beta-Li2TiO3 [C2/c]; r2SCAN+U; modulus of rigidity (G): 79 GPa; Young's modulus: 194 GPa
Li2CrO3 [C2/c]; r2SCAN+U; ΔHf: -2.25 eV/atom
SrLaMn2Sn2 [P4mm], (001) slab; r2SCAN; specific surface energy: 0.45 J/m²
BaSn [Cmcm]; r2SCAN; magnetic moment per atom: 0.00 μ_B/atom
Li5CuBi2 [P-4m2], (100) surface; r2SCAN; specific surface energy: 0.48 J/m²
LiCa3Al6O12 [R3m]; r2SCAN; modulus of rigidity (G): 29 GPa; Young's modulus: 72 GPa
Rb2CuNbTe4 [Fddd]; r2SCAN+rVV10; mass per unit volume: 4.84 g/cm3; decomposition energy ΔEd (compound minus competing phases): 4 meV/atom; atomization energy per atom: 3.59 eV/atom
CsBaAsSe4 [Pnma], (100) slab; r2SCAN+rVV10; E_vac − E_VBM: 4.31 eV
Co7ZnB4 [Cmmm], (101) surface; r2SCAN; vacuum work function: 4.70 eV
K2B2S5 [Aea2]; Boltzmann equation in r2SCAN (remark: relaxed again to an a axis 6% shorter than its try's); average relative linewidth ⟨Γ/ω⟩ at 300 K from the r2SCAN phonon Boltzmann equation: 11.12 %
YCu3O6 [C2/c]; r2SCAN+U; ΔHf: -1.34 eV/atom
NH4In4Br5 [P-4]; r2SCAN+rVV10; mass per unit volume: 4.66 g/cm3; decomposition energy ΔEd (compound minus competing phases): 28 meV/atom; atomization energy per atom: 2.95 eV/atom
Nb7Bi [Pm-3]; r2SCAN; ΔHf: -0.03 eV/atom
Na3In2Hf4N8F [P-3m1]; HSE06; magnetic moment per atom: 0.00 μ_B/atom
GaAlF6 [R32], (01-18) surface; r2SCAN; specific surface energy: 1.04 J/m²
K2C8Br [R-3m]; r2SCAN; modulus of rigidity (G): 49 GPa; Young's modulus: 119 GPa
PbSnSbO6 [P312]; r2SCAN; ħω_p (minimum over directions): 2.47 eV; free-carrier plasma frequency along the direction where it is highest: 2.99 eV; intraband plasma frequency for a-axis polarisation: 2.47 eV; plasma frequency for light polarized along b: 2.47 eV; intraband plasma frequency for c-axis polarisation: 2.99 eV; √⟨v_F²⟩: 3.82 10⁵ m/s
Sr2CaH6 [P-3m1]; HSE06+D3; ΔHf: -0.64 eV/atom
LiCu3Ti2O6 [C2/m]; r2SCAN+U; modulus of rigidity (G): 47 GPa; Young's modulus: 126 GPa
ZrNi2Al4Si [I4/mmm], (101) slab, no spin; r2SCAN+rVV10; vacuum work function: 4.55 eV
GdReCo [Imma]; r2SCAN; mass per unit volume: 12.75 g/cm3; decomposition energy ΔEd (compound minus competing phases): 43 meV/atom; atomization energy per atom: 5.49 eV/atom; density of states at the Fermi level: 0.70 per eV per atom
indium(III) selenide [Cm]; HSE06; calculated energy band gap: 1.20 eV; vs experimental value: In2Se3 (phase not stated): band gap = 1.3 eV
In2Ga2GeO5N2 [P6_3mc]; HSE06; calculated smallest valence-to-conduction band separation at the same k-point: 2.54 eV; calculated fundamental gap including spin–orbit effects: 2.53 eV
ScW4C5 [P63/mmc], (10-10) surface; r2SCAN; vacuum work function: 4.60 eV
GeTe [R-3m]; r2SCAN+rVV10; ΔHf: -0.07 eV/atom; vs experimental value: GeTe (R3m): formation enthalpy = -32.64 kJ/mol (298 K)
ordered Li3Sc0.5Ga0.5N2 [I2_13]; r2SCAN; modulus of rigidity (G): 76 GPa; Young's modulus: 184 GPa
Sc2GeSb [Cmcm], spin-orbit: if heavy; Eliashberg theory (on r2SCAN's linear response, with PBEsol's spin-orbit correction); r2SCAN-based isotropic Migdal–Eliashberg critical temperature corrected for spin-orbit interaction where applicable: 0.0 K; r2SCAN superconducting critical temperature from the anisotropic Eliashberg equations with any spin–orbit coupling (SOC) correction applied: 0.0 K; r2SCAN electron-phonon coupling constant λ including any spin-orbit correction: 0.27; α²F-weighted log-average phonon energy from r2SCAN, including any correction for SOC: 16.3 meV; Sommerfeld coefficient γ (r2SCAN, SOC-corrected where applicable): 3.93 mJ/(mol K²); product λ⟨ω²⟩ of EPC constant and mean square phonon frequency: 99 meV²
Ba4P2O [Cmce]; r2SCAN; calculated smallest valence-to-conduction band separation at the same k-point: 1.27 eV
LiY2Au6 [I4/mmm]; r2SCAN; ΔHf: -0.70 eV/atom
germanium monosulfide [Cmc2_1], temperature: 300; r2SCAN+D4; c-axis lattice thermal conductivity at 300 K from the Boltzmann transport equation with r2SCAN: 5.28 W/m-K; vs experimental value: GeS (Pnma): thermal conductivity = 2 W/(m K) (single crystal, 298 K, approximate)
ordered SnSb0.5As1.5 [P-3m1]; r2SCAN+rVV10; ΔHf: -0.03 eV/atom
NaZn2(HPO4)(PO4) [P-1]; HSE06; calculated smallest valence-to-conduction band separation at the same k-point: 6.23 eV